Simulation summary

- Cl-covered Si(110), reaction AsH3(g) + Cl* → AsH2* + HCl(g) (exchange with a surface group; the two bonds swap partners) at a surface Si atom, 1.25 nm² cell: r2SCAN+rVV10 (remark: not checked against measurements; includes a rearrangement after desorption; includes the strain of a crowded layer) effective barrier with desorption included (largest climb from any state to a later one along the reaction path) 3.31 eV
- inward diffusion of H at the stepped Mo(321) surface, 1.8 H atoms/nm², from its most stable site on the surface to that up to 2.15 Å deep: r2SCAN+rVV10 on rescaled rev-vdW-DF2 geometries ZPE-uncorrected overall barrier 1.53 eV
- (101) surface of α-cristobalite SiO2 with a single-silanol density of 4.9 nm⁻², etch step (*O)3Si(OH) + H2O(g) + NH3(g) → (*O)2Si(OH)2 + *OH + NH3(g) (H2O breaking the Si-O back bond, with NH3 as the proton's relay), 1.63 nm² cell: RPBE//r2SCAN+rVV10 (remark: r2SCAN+rVV10 missed its lab check on barriers; a better way to the gas may need less) effective barrier (largest energy rise from an earlier to a later state along the pathway, including desorption) 1.49 eV
- inward diffusion of O at the Al-terminated γ-TiAl(110) surface, indices of the four-atom cell, 1.5 O atoms/nm², from its most stable site up to 2.15 Å deep to that 2.15 to 5 Å deep: BEEF-vdW on rescaled rev-vdW-DF2 geometries (remark: not checked against measurements) ZPE-uncorrected overall barrier 1.35 eV
- α-AlF3(01-12) with one extra AlF3 formula unit, ligand transfer F* + SiCl4 → Cl* + SiFCl3, which hands Cl to the added Al atom (originally bonded to 5 F; already with 2 Cl in place of as many F), 1.92 nm² cell: RPBE//r2SCAN+rVV10 (remark: r2SCAN+rVV10 missed its lab check on barriers; a higher saddle may lie on the way; other bonds change too; the barrier may be largely the molecule's release from another site; the product has a lower form) overall activation energy with desorption included, taken as the largest climb from any state to a later one 1.37 eV
- inward migration of N at the Si-terminated t-MoSi2(112) surface, 1.2 N atoms/nm², from its most stable site on the surface to that up to 2.15 Å deep: r2SCAN+rVV10 on rescaled rev-vdW-DF2 geometries (remark: not checked against measurements) ZPE-uncorrected overall barrier 2.45 eV
- hydrogen in-diffusion at Ru(10-10), 1.4 H atoms/nm², from its most stable site up to 2.15 Å deep to that 2.15 to 4.3 Å deep: r2SCAN+rVV10 on rescaled rev-vdW-DF2 geometries ZPE-uncorrected overall barrier 0.64 eV
- outward O diffusion at Pd(111), 1.7 O atoms/nm², from its most stable site up to 2.15 Å deep to that on the surface: rev-vdW-DF2 ZPE-uncorrected overall barrier 0.30 eV, ΔE_ZPE (transition state minus initial state) -0.03 eV, prefactor of the rate constant at 300 °C 9.1e+12 s⁻¹
- Ir(111) at a terrace loading of 1.0 Br/nm², etch step *Ir + *Br → IrBr(g) (the Ir is an adatom, and takes Br from the terrace), 1.02 nm² cell: rev-vdW-DF2//r2SCAN+rVV10 (remark: not checked against measurements; the open-shell product is less sure) overall activation energy with desorption included, taken as the largest climb from any state to a later one 5.42 eV
- RuAl(110) with a terrace Br coverage of 1.0 nm⁻², etch step *AlBr + *Br → AlBr2(g) (the Al is an adatom, and takes Br from the terrace), 1.00 nm² cell: r2SCAN+rVV10 (remark: not checked against measurements; a higher saddle may lie on the way; r2SCAN+rVV10's magnetism here may be an artefact; the open-shell product is less sure) overall activation energy with desorption included, taken as the largest climb from any state to a later one 4.24 eV
- inward diffusion of H at the Si-terminated PtSi(011) surface, axes b < a < c, 1.3 H atoms/nm², from its most stable site up to 2.37 Å deep to that 2.37 to 4.73 Å deep: RPBE on rescaled rev-vdW-DF2 geometries (remark: not checked against measurements; a host atom moved far off its site; a lower route may have been missed) ZPE-uncorrected overall barrier 0.76 eV
- inward diffusion of H at the Si-terminated MnP-type RhSi(011) surface, axes b < a < c, 1.3 H atoms/nm², from its most stable site up to 2.15 Å deep to that 2.15 to 4.3 Å deep: RPBE on rescaled rev-vdW-DF2 geometries (remark: not checked against measurements) ZPE-uncorrected overall barrier 0.44 eV